Simulation summary

formula; symmetry; method; result; lab value
PdF2; I4/m; DFT-r2SCAN; "density 4.57 g/cm^3; energy above the lowest-energy combination of other phases 63 meV per atom; atomization energy per atom 3.30 eV atom⁻¹"; PdF2 (phase not stated): density 5.8 g/cm³ (293 K), cohesive energy 3.46 eV per atom (heats of formation)
Cu3In(BO3)2; R-3; DFT-r2SCAN; "density 5.51 g/cm^3; energy above the lowest-energy combination of other phases 161 meV per atom; atomization energy per atom 5.16 eV atom⁻¹"; -
Na₂SiS₃; Cmc2₁; DFT-r2SCAN; "density 1.97 g/cm^3; energy above the lowest-energy combination of other phases 32 meV per atom; atomization energy per atom 3.78 eV atom⁻¹"; -
TeS; P3₁21; r²SCAN+rVV10; "density 4.63 g/cm^3; energy above the lowest-energy combination of other phases 47 meV per atom; atomization energy per atom 2.74 eV atom⁻¹"; -
HfIn₆Lu₂₁N₂₈; R3̄; DFT-r2SCAN; "density 11.18 g/cm^3; atomization energy per atom 5.99 eV atom⁻¹; density of states at the Fermi level 0.07 per eV per atom"; -
Te₃SO₁₂; P1̄; r²SCAN+D4; "density 5.13 g/cm^3; energy above the lowest-energy combination of other phases 28 meV per atom"; -
Sr4Ag3As3I2; R3m; DFT-PBEsol; "density 5.52 g/cm^3; energy above the lowest-energy combination of other phases 10 meV per atom"; -
Ga₃PbLi₅F₁₈; P321; r²SCAN+rVV10; "density 4.47 g/cm^3; energy above the lowest-energy combination of other phases 72 meV per atom; atomization energy per atom 4.19 eV atom⁻¹"; -
Al₂Tl₂Hf₅Sc₂C₄; P3̄m1; r²SCAN+rVV10; "density 9.76 g/cm^3; energy above the lowest-energy combination of other phases 101 meV per atom; atomization energy per atom 6.38 eV atom⁻¹; density of states at the Fermi level 0.38 per eV per atom"; -
Al₃Ni₂Sr; Cmcm; DFT-r2SCAN; "density 4.58 g/cm^3; energy above the lowest-energy combination of other phases 15 meV per atom; atomization energy per atom 4.17 eV atom⁻¹; density of states at the Fermi level 0.44 per eV per atom"; -
AgY₂Si₃; P6/mmm; DFT-r2SCAN; "density 5.14 g/cm^3; energy above the lowest-energy combination of other phases -10 meV per atom; atomization energy per atom 4.85 eV atom⁻¹; density of states at the Fermi level 0.31 per eV per atom"; -
Mg₃₄SiTe₃₆; P4̄m2; r²SCAN+rVV10; "density 3.82 g/cm^3; energy above the lowest-energy combination of other phases 29 meV per atom; atomization energy per atom 3.17 eV atom⁻¹"; -